Computed values

amorphous Ga-Zn mixed oxide with a molar Ga-to-Zn ratio of 1:5, O atom (bonded to 4 Zn; 3.55 Å from the defect) at an O vacancy (charge 0; the missing O was bonded to 1 Ga and 3 Zn; nearest metals Zn at 1.6 Å, Ga at 1.6 Å, Zn at 2.4 Å, Zn at 2.4 Å and Ga at 3.2 Å)
functional: LAK on r2SCAN geometries
remark: such values missed their lab check; a learned potential made the glass
C_Q (e²qQ/h) of ¹⁷O: 1.95 MHz

amorphous 2:3:1 indium-gallium-zinc oxide, O atom (bonded to 1 In and 2 Ga; 2.49 Å from the defect) at an O vacancy holding one H (charge -1; as H on metal; the missing O was bonded to 2 In and 1 Ga; nearest metals In at 1.6 Å, Ga at 2.4 Å, In at 2.4 Å, Ga at 2.8 Å and Zn at 3.1 Å)
functional: LAK on r2SCAN geometries
remark: such values missed their lab check; a learned potential made the glass; metals trap two of the electrons, and in HSE06 such forms are almost never as stable as charge +1
C_Q (e²qQ/h) of ¹⁷O: 4.52 MHz

amorphous In-Zn mixed oxide with a molar In-to-Zn ratio of 1:2, O atom (bonded to 1 In and 2 Zn; to 1 In and 3 Zn without the defect; 2.19 Å from the defect) at an O vacancy (charge 0; the missing O was bonded to 1 In and 3 Zn; nearest metals Zn at 1.7 Å, Zn at 1.8 Å, In at 2.2 Å, Zn at 2.7 Å and In at 3.0 Å)
functional: r²SCAN
remark: such values missed their lab check; a learned potential made the glass; it may ionize in a larger cell; includes a lasting rearrangement of the glass
C_Q (e²qQ/h) of ¹⁷O: 3.95 MHz
EFG asymmetry parameter η: 0.53

amorphous In-Ga mixed oxide with a molar In-to-Ga ratio of 1:2, O atom (bonded to 1 In and 2 Ga at 1.85 to 2.10 Å) (the higher in coupling of 2 such), defect-free, melt-quenched sample 8
functional: HSE06 on r2SCAN geometries
remark: such values missed their lab check; a learned potential made the glass
C_Q (e²qQ/h) of ¹⁷O: 5.48 MHz

amorphous In-Ga mixed oxide with a molar In-to-Ga ratio of 2:1, O atom (bonded to 4 In; 3.81 Å from the defect) at an O vacancy (charge 0; the missing O was bonded to 2 In and 1 Ga; nearest metals Ga at 1.6 Å, In at 2.0 Å, In at 2.6 Å, In at 3.1 Å and In at 3.4 Å)
functional: LAK on r2SCAN geometries
remark: such values missed their lab check; a learned potential made the glass
C_Q (e²qQ/h) of ¹⁷O: -2.66 MHz

amorphous 3:2:1 indium-gallium-zinc oxide, O atom (bonded to 2 In and 2 Ga; 2.52 Å from the defect) at an O vacancy (charge +2; the missing O was bonded to 2 In and 1 Ga; nearest metals Ga at 2.1 Å, In at 2.4 Å, In at 2.4 Å, In at 3.5 Å and Ga at 3.7 Å)
functional: HSE06 on r2SCAN geometries
remark: such values missed their lab check; a learned potential made the glass; the sign means little, as η is near 1
C_Q (e²qQ/h) of ¹⁷O: 2.39 MHz

amorphous 10:1:1 indium-gallium-zinc oxide, O atom (bonded to 2 In and 1 Ga; 2.90 Å from the defect) at an O vacancy (charge 0; the missing O was bonded to 2 In and 1 Ga; nearest metals Ga at 1.5 Å, In at 1.6 Å, In at 2.3 Å, In at 3.2 Å and In at 3.5 Å)
functional: LAK on r2SCAN geometries
remark: such values missed their lab check; a learned potential made the glass
C_Q (e²qQ/h) of ¹⁷O: 4.57 MHz

amorphous 3:1:2 indium-gallium-zinc oxide, O atom (bonded to 3 In and 1 Zn; 2.62 Å from the defect) at an O vacancy holding two H (charge +2; as one H on metal and a hydroxyl; the missing O was bonded to 4 In; nearest metals In at 2.1 Å, In at 2.3 Å, In at 2.3 Å, In at 2.6 Å and Ga at 3.5 Å)
functional: r²SCAN
remark: such values missed their lab check; a learned potential made the glass
C_Q (e²qQ/h) of ¹⁷O: -3.09 MHz
EFG asymmetry parameter η: 0.70

amorphous Ga-Zn oxide (Ga:Zn = 1:1), O atom (bonded to 2 Ga and 1 Zn at 1.81 to 2.06 Å), defect-free, quenched sample 3
functional: r²SCAN
remark: such values missed their lab check; a learned potential made the glass
C_Q (e²qQ/h) of ¹⁷O: 4.64 MHz
EFG asymmetry parameter η: 0.58

amorphous In-Zn mixed oxide with a molar In-to-Zn ratio of 1:3, O atom (bonded to 1 In and 3 Zn; 2.75 Å from the defect) at interstitial H (charge -1; as a hydroxyl; nearest metals Zn at 2.3 Å, Zn at 2.4 Å, Zn at 2.4 Å, In at 2.7 Å and Zn at 2.8 Å)
functional: LAK on r2SCAN geometries
remark: such values missed their lab check; a learned potential made the glass; it may ionize in a larger cell; metals trap two of the electrons, and in HSE06 such forms are almost never as stable as charge +1; includes a lasting rearrangement of the glass
C_Q (e²qQ/h) of ¹⁷O: -2.37 MHz

amorphous In-Ga mixed oxide with a molar In-to-Ga ratio of 1:5, O atom (bonded to 3 Ga; 2.77 Å from the defect) at an O vacancy holding one H (charge +1; as H on metal; the missing O was bonded to 3 Ga; nearest metals Ga at 1.7 Å, Ga at 2.1 Å, Ga at 2.2 Å, Ga at 3.4 Å and Ga at 3.6 Å)
functional: r²SCAN
remark: such values missed their lab check; a learned potential made the glass; the structure isn't a minimum in HSE06
C_Q (e²qQ/h) of ¹⁷O: 5.15 MHz
EFG asymmetry parameter η: 0.21

amorphous 3:1:1 indium-gallium-zinc oxide, O atom (bonded to 4 In; 3.40 Å from the defect) at an O vacancy (charge +2; the missing O was bonded to 2 In and 1 Ga; nearest metals Ga at 2.1 Å, In at 2.2 Å, In at 2.3 Å, In at 3.1 Å and Zn at 3.4 Å)
functional: LAK on r2SCAN geometries
remark: such values missed their lab check; a learned potential made the glass
C_Q (e²qQ/h) of ¹⁷O: 2.68 MHz

amorphous In-Ga-Zn oxide (In:Ga:Zn = 1:4:1), O atom (bonded to 1 In, 1 Ga and 1 Zn; 2.66 Å from the defect) at interstitial H (charge +1; as a hydroxyl; nearest metals Ga at 2.4 Å, In at 2.8 Å, Ga at 2.8 Å, Ga at 3.0 Å and In at 3.1 Å)
functional: HSE06 on r2SCAN geometries
remark: such values missed their lab check; a learned potential made the glass
C_Q (e²qQ/h) of ¹⁷O: -4.17 MHz

amorphous 1:2:1 indium-gallium-zinc oxide, O atom (bonded to 1 Ga and 2 Zn; 2.53 Å from the defect) at interstitial H (charge -1; as H on metal; nearest metals Ga at 1.6 Å, Ga at 1.8 Å, Ga at 2.8 Å, In at 3.0 Å and Ga at 3.2 Å)
functional: r²SCAN
remark: such values missed their lab check; a learned potential made the glass; usually not the lowest form at this charge
C_Q (e²qQ/h) of ¹⁷O: 5.74 MHz
EFG asymmetry parameter η: 0.37

amorphous In-Zn mixed oxide with a molar In-to-Zn ratio of 1:5, O atom (bonded to 4 Zn; 2.72 Å from the defect) at an O vacancy (charge +2; the missing O was bonded to 4 Zn; nearest metals Zn at 1.7 Å, Zn at 2.4 Å, Zn at 2.7 Å, Zn at 2.9 Å and In at 3.1 Å)
functional: r²SCAN
remark: such values missed their lab check; a learned potential made the glass; includes a lasting rearrangement of the glass
C_Q (e²qQ/h) of ¹⁷O: -2.44 MHz
EFG asymmetry parameter η: 0.38

amorphous Ga-Zn mixed oxide with a molar Ga-to-Zn ratio of 2:1, O atom (bonded to 1 Ga and 2 Zn; 3.58 Å from the defect) at interstitial H (charge +1; as a hydroxyl; nearest metals Ga at 2.4 Å, Zn at 2.4 Å, Ga at 2.6 Å, Ga at 3.1 Å and Ga at 3.3 Å)
functional: r²SCAN
remark: such values missed their lab check; a learned potential made the glass
C_Q (e²qQ/h) of ¹⁷O: 5.37 MHz
EFG asymmetry parameter η: 0.59

amorphous In-Zn mixed oxide with a molar In-to-Zn ratio of 2:1, O atom (bonded to 2 In and 1 Zn; 3.37 Å from the defect) at interstitial H (charge -1; as a hydroxyl; nearest metals In at 2.4 Å, In at 2.5 Å, Zn at 2.6 Å, In at 2.7 Å and In at 2.8 Å)
functional: HSE06 on r2SCAN geometries
remark: such values missed their lab check; a learned potential made the glass; it may ionize in a larger cell; metals trap two of the electrons, and in HSE06 such forms are almost never as stable as charge +1; includes a lasting rearrangement of the glass
C_Q (e²qQ/h) of ¹⁷O: 3.70 MHz

amorphous Ga-Zn mixed oxide with a molar Ga-to-Zn ratio of 1:2, O atom (bonded to 4 Zn at 1.94 to 1.99 Å), defect-free, melt-quenched sample 7
functional: HSE06 on r2SCAN geometries
remark: such values missed their lab check; a learned potential made the glass
C_Q (e²qQ/h) of ¹⁷O: 1.41 MHz

amorphous 2:1:3 indium-gallium-zinc oxide, O atom (bonded to 3 In; 3.38 Å from the defect) at interstitial H (charge -1; as a hydroxyl; nearest metals Zn at 2.5 Å, In at 2.7 Å, Zn at 2.7 Å, Zn at 2.8 Å and In at 3.1 Å)
functional: r²SCAN
remark: such values missed their lab check; a learned potential made the glass; metals trap two of the electrons, and in HSE06 such forms are almost never as stable as charge +1; includes a lasting rearrangement of the glass
C_Q (e²qQ/h) of ¹⁷O: 4.52 MHz
EFG asymmetry parameter η: 0.47

amorphous In-Zn mixed oxide with a molar In-to-Zn ratio of 5:1, O atom (bonded to 4 In; 3.86 Å from the defect) at interstitial H (charge -1; as H on metal; nearest metals In at 1.7 Å, In at 1.8 Å, In at 2.7 Å, Zn at 3.4 Å and Zn at 3.6 Å)
functional: HSE06 on r2SCAN geometries
remark: such values missed their lab check; a learned potential made the glass; usually not the lowest form at this charge
C_Q (e²qQ/h) of ¹⁷O: 1.56 MHz

amorphous Ga-Zn mixed oxide with a molar Ga-to-Zn ratio of 5:1, O atom (bonded to 2 Ga and 1 Zn; 3.82 Å from the defect) at interstitial H (charge +1; as a hydroxyl; nearest metals Ga at 2.5 Å, Ga at 2.5 Å, Ga at 2.8 Å, Zn at 3.1 Å and Zn at 3.3 Å)
functional: LAK on r2SCAN geometries
remark: such values missed their lab check; a learned potential made the glass
C_Q (e²qQ/h) of ¹⁷O: 3.44 MHz

amorphous 5:1:6 indium-gallium-zinc oxide, O atom (bonded to 2 In and 2 Zn; to 3 In and 1 Zn without the defect; 3.18 Å from the defect) at an O vacancy holding one H (charge -1; as H on metal; the missing O was bonded to 4 Zn; nearest metals Zn at 1.8 Å, Zn at 1.9 Å, Zn at 2.1 Å, Zn at 2.1 Å and Ga at 3.5 Å)
functional: r²SCAN
remark: such values missed their lab check; a learned potential made the glass; it may ionize in a larger cell; metals trap two of the electrons, and in HSE06 such forms are almost never as stable as charge +1
C_Q (e²qQ/h) of ¹⁷O: -2.54 MHz
EFG asymmetry parameter η: 0.12

amorphous 1:1:2 indium-gallium-zinc oxide, O atom (bonded to 1 In and 3 Zn; 3.99 Å from the defect) at interstitial H (charge -1; as a hydroxyl; nearest metals Zn at 2.4 Å, Zn at 2.4 Å, Zn at 2.5 Å, Zn at 2.8 Å and In at 2.9 Å)
functional: HSE06 on r2SCAN geometries
remark: such values missed their lab check; a learned potential made the glass; it may ionize in a larger cell; metals trap two of the electrons, and in HSE06 such forms are almost never as stable as charge +1; includes a lasting rearrangement of the glass
C_Q (e²qQ/h) of ¹⁷O: 2.96 MHz